| Compound | Space group | System | Method | Remark | Result |
|---|---|---|---|---|---|
| aqueous oxidation of the Ge-Si bond of Ge(OH)2-Si on an edge of a ten-atom cage cut from silicon and capped with H, as on a (100) face, with Si elsewhere (a cluster model of SiGe) by peracetic acid | - | 3 additional explicit water molecules, 1 M etchant, stepwise oxidation | ωB97M-V/SMD//B3LYP-D4 | this method missed its lab check; ωB97M-V's barriers for Ge and SiGe are far above those from measured etch rates | ΔG‡(25 °C, largest rise from reactants or any earlier minimum) 92.0 kJ/mol; log₁₀(k_TST/s⁻¹) per bond (25 °C, [etchant] = 1 M) -3.3; log_10 of the per-bond second-order Eyring rate constant (M⁻¹ s⁻¹) at 25 °C in the dilute limit -3.3 |
| 6-atom niobium cluster supported on monolayer PtSe₂ in the 1T phase | - | most favorable stacked or standing-up configuration | r2SCAN+rVV10 | - | minimum Nb-Nb interatomic distance in the cluster 2.51 Å; shortest interatomic distance to Se in the surface 2.50 Å; overall charge state of the cluster from Bader charge analysis 3.01 e; net Hirshfeld spin moment of the cluster 0.7 μB; adhesion energy of the cluster to the support, without cluster relaxation energy (positive = attractive) 9.62 eV |
| trigonal V₂N (divanadium nitride) | P3̄1m, trigonal | bismuth diffusion via vacancies, occupying the V lattice site, associated with a missing V atom | PBEsol on r2SCAN geometries | the same calculation in r2SCAN missed its lab check | extrinsic diffusion activation energy (fixed vacancy concentration) 0.66 eV |
| amorphous Ru48Si12O40 | - | melt-quenched, atoms at rest | PBEsol + Kubo-Greenwood | the same calculation in r2SCAN missed its lab check on glasses; the true value may be far higher, owing to localization; its elements have begun to separate, so it may depend on the cell's size; not fully relaxed; a learned potential made the glass | residual resistivity ρ0 321 μΩ-cm |
| HfO₂ (tetragonal, P42/nmc) with 1.56% of the anions replaced by Se | - | Hf₃₂O₆₃Se periodic cell, no epitaxial constraint, relaxed lattice | DFT-PBEsol | the same calculation in r2SCAN+rVV10 missed its lab check; the tetragonal cell is distorted, and is tetragonal only on average | energy relative to the polar orthorhombic Pca2_1 phase 62.3 meV per formula unit |
| amorphous Al₂O₃ surface with OH at an areal density of 7.2 nm⁻² | - | C atom (in a molecule with no bond to the surface; bonded to 2 H, N and C; one of 2 alike) of intact adsorbed SiMe3(NEt2), coverage 0.90 × 10¹⁴ cm⁻² | r2SCAN+rVV10 | one small patch, and a learned potential made the glass; the surface is metastable, as it has a lower form | smallest bond length d(C–H) 1.09 Å; maximum bond distance r_max(C–H) 1.10 Å; internuclear distance of the carbon-nitrogen bond 1.48 Å; d(C–C) 1.52 Å; vertical distance above the highest heavy atom of the adsorbate-free surface 0.7 Å |
| amorphous In-Ga-Zn oxide (In:Ga:Zn = 2:1:3) | - | O atom (neighbours Ga at 1.84 Å (which has 4 O), In at 2.13 Å (5 O), In at 2.15 Å (5 O); 2.36 Å from the defect) at an O vacancy (charge 0; the missing O was bonded to 1 In, 1 Ga and 2 Zn; nearest metals Zn at 1.6 Å, Zn at 1.6 Å, In at 2.0 Å, Ga at 2.3 Å and Zn at 3.3 Å) | r2SCAN with half a core hole | such values missed their lab check; a learned potential made the glass | ΔE_onset (O K-edge XAS, relative to the same atom without the defect) -0.38 eV; change in oxygen K-edge X-ray absorption centroid energy from that of the same atom without the defect -0.35 eV |
| F on O's site in amorphous In-Ga oxide (In:Ga = 1:2) | - | at an O site originally bonded to Ga at 1.79 Å, Ga at 1.83 Å | DD-PBE0 | a learned potential made the glass; not checked against measurements; one site in one model; a lower form exists | Fermi level, counted upwards from the conduction band minimum, at which the ion takes two electrons and parts into a neutral O vacancy and a distant ion (charge +1) -0.58 eV |
| cuprite (copper(I) oxide) | - | magnesium-for-copper substitution neighboring a chlorine-for-oxygen substitution, ground-state structure at each charge state q | hybrid DFT (HSE06) | the supercell may bias an open shell's anisotropy; not checked against measurements | E_f(strained) − E_f(unstrained) for q = -1 at EF = E_VBM, hydrostatic ΔV/V0 = -1.5% -54 meV; E_f(strained) − E_f(unstrained) for q = -1 at EF = E_VBM, hydrostatic ΔV/V0 = +1.5% 17 meV; strain-induced change in formation energy of the defect in charge state -1 with the Fermi level at the valence band maximum, most favourable orientation, (001) biaxial strain of -2% -213 meV; strain-induced change in formation energy of the defect in charge state -1 with the Fermi level at the valence band maximum, most favourable orientation, (001) biaxial strain of +2% -312 meV; E_form(ε = -1%) − E_form(ε = 0), uniaxial σ ∥ [110], q = -1, EF = EV, lowest-energy orientation -66 meV; E_form(ε = +1%) − E_form(ε = 0), uniaxial σ ∥ [110], q = -1, EF = EV, lowest-energy orientation -77 meV |
| cubic RuAl (ruthenium aluminide) | Pm3̄m, cubic | randomly distributed substitutional W on Al sites, 6.1 defects per 100 lattice sites, i.e. 12% of the Al sublattice | DFT-PBEsol | - | theoretical density 9.14 g/cm^3; volume change relative to the perfect crystal with the same number of lattice sites (uncertainty at least 0.5 percentage points) 1.4 % |
| N vacancy near the interface of SiO2 on Si3N4 (model 2) | - | 3-coordinated site (all Si) in amorphous Si₃N₄, 4.9 Å away from interface 2 | hybrid DFT (HSE06) | one site in one model | integrated spin density in charge state +1 0.00 μB; smallest Si-Si interatomic distance across the vacant site (charge state +1) 2.35 Å |
| aqueous conversion of [TaOF2(OH)2(H2O)]⁻ (distorted octahedral, singlet) to [TaF2(OH)4]⁻ (octahedral, singlet) | - | water gained or lost referenced to the liquid | ωB97M-V/SMD//B3LYP-D4 with no outer waters | not checked against measurements | standard Gibbs energy change (ΔG°, 25 °C) 0.2 kJ/mol |